Simulation summary

orthorhombic lanthanum tantalate by optB88-vdW (remark: doubtful: it includes the strain energy of another functional's geometry) -> relative energy E_rel (reference: Pbca structure) -14.20 meV per atom
orthorhombic Sc2O3 (scandium oxide) in Pbcn by r2SCAN -> relative energy E_rel (reference: Pbca structure) 14.72 meV per atom